According to DFT-HSE06, Sc2InY3N6 (P-3m1) has a calculated minimum direct band gap of 2.137 eV.